M-phase (P21/c) ZrO2 (-101) film with 16 layers of metal ions and vacuum on both sides, bare / r2SCAN+rVV10 (remark: not checked against measurements) / interlayer separation Δz between cation planes 1 and 2 (plane 1 at the surface, two-face average) 1.738 angstrom / interlayer separation Δz between cation planes 2 and 3 (plane 1 at the surface, two-face average) 1.865 angstrom / interlayer separation Δz between cation planes 3 and 4 (plane 1 at the surface, two-face average) 2.017 angstrom / interlayer separation Δz between cation planes 4 and 5 (plane 1 at the surface, two-face average) 1.949 angstrom / interlayer separation Δz between cation planes 5 and 6 (plane 1 at the surface, two-face average) 1.975 angstrom / interlayer separation Δz between cation planes 6 and 7 (plane 1 at the surface, two-face average) 1.985 angstrom
(11-20) slab in vacuum with 10 cation layers cleaved from bulk wurtzite AlN (space group P6_3mc), in-plane lattice relaxed, with areas as cut, bare / r2SCAN+rVV10 (remark: not checked against measurements) / interlayer separation Δz between cation planes 1 and 2 (plane 1 at the surface, two-face average) 1.312 angstrom / interlayer separation Δz between cation planes 2 and 3 (plane 1 at the surface, two-face average) 1.610 angstrom / interlayer separation Δz between cation planes 3 and 4 (plane 1 at the surface, two-face average) 1.533 angstrom / interlayer separation Δz between cation planes 4 and 5 (plane 1 at the surface, two-face average) 1.554 angstrom / interlayer separation Δz between cation planes 5 and 6 (plane 1 at the surface, two-face average) 1.545 angstrom
freestanding (001)-oriented Hf0.5Zr0.5O2 thin film 2 cation layers thick, cut from the ferroelectric orthorhombic Pca2_1 phase, polar axis c, Hf and Zr in alternate planes, bare, faces named by its polarization as cut / r2SCAN+rVV10 (remark: not checked against measurements; the film left that phase as it relaxed, and what it became depends on the search) / cation-plane spacing d(1–2), numbered inwards from the face at the positive end of the polarisation 2.761 angstrom
a free-standing (100) film of 6 cation layers cut from monoclinic (P21/c) HfO2, bare / r2SCAN+rVV10 (remark: not checked against measurements) / interlayer separation Δz between cation planes 1 and 2 (plane 1 at the surface, two-face average) 2.189 angstrom / interlayer separation Δz between cation planes 2 and 3 (plane 1 at the surface, two-face average) 2.787 angstrom / interlayer separation Δz between cation planes 3 and 4 (plane 1 at the surface, two-face average) 2.234 angstrom
a free-standing (100) film of 8 cation layers cut from anatase (I41/amd) TiO2, 2×1 cell, with 4 HCl taken up on each face per 72 Å² cell / r2SCAN+rVV10 (remark: not checked against measurements) / interlayer separation Δz between cation planes 1 and 2 (plane 1 at the surface, two-face average) 1.995 angstrom / interlayer separation Δz between cation planes 2 and 3 (plane 1 at the surface, two-face average) 1.818 angstrom / interlayer separation Δz between cation planes 3 and 4 (plane 1 at the surface, two-face average) 1.943 angstrom / interlayer separation Δz between cation planes 4 and 5 (plane 1 at the surface, two-face average) 1.845 angstrom
unsupported ultrathin film of alpha-phase Al2O3 (corundum, R-3c) consisting of 6 cation layers parallel to (11-20), indexed on a 4.8 × 4.8 × 13.0 Å cell, with 2 × (O replaced by NH) on each face per 36 Å² cell / r2SCAN+rVV10 (remark: not checked against measurements) / interlayer separation Δz between cation planes 1 and 2 (plane 1 at the surface, two-face average) 2.314 angstrom / interlayer separation Δz between cation planes 2 and 3 (plane 1 at the surface, two-face average) 2.386 angstrom / interlayer separation Δz between cation planes 3 and 4 (plane 1 at the surface, two-face average) 2.374 angstrom
a free-standing (10-10) film of 6 cation layers cut from wurtzite (P63mc) GaN, 2×1 cell, with 3 H2O taken up on each face per 33 Å² cell / r2SCAN+rVV10 (remark: not checked against measurements) / interlayer separation Δz between cation planes 1 and 2 (plane 1 at the surface, two-face average) 2.764 angstrom / interlayer separation Δz between cation planes 2 and 3 (plane 1 at the surface, two-face average) 2.755 angstrom / interlayer separation Δz between cation planes 3 and 4 (plane 1 at the surface, two-face average) 2.755 angstrom
free-standing fluorite-type CeO2 (Fm-3m) nanosheet with (100) faces and 6 cation layers, with 1 NH3 taken up on each face per 29 Å² cell / r2SCAN+rVV10 (remark: not checked against measurements) / interlayer separation Δz between cation planes 1 and 2 (plane 1 at the surface, two-face average) 2.695 angstrom / interlayer separation Δz between cation planes 2 and 3 (plane 1 at the surface, two-face average) 2.717 angstrom / interlayer separation Δz between cation planes 3 and 4 (plane 1 at the surface, two-face average) 2.714 angstrom
(10-10) slab in vacuum with 6 cation layers cleaved from bulk wurtzite ZnO (space group P6_3mc), 2×1 cell, with 2 HF taken up on each face per 34 Å² cell / r2SCAN+rVV10 (remark: not checked against measurements) / interlayer separation Δz between cation planes 1 and 2 (plane 1 at the surface, two-face average) 2.843 angstrom / interlayer separation Δz between cation planes 2 and 3 (plane 1 at the surface, two-face average) 2.806 angstrom / interlayer separation Δz between cation planes 3 and 4 (plane 1 at the surface, two-face average) 2.802 angstrom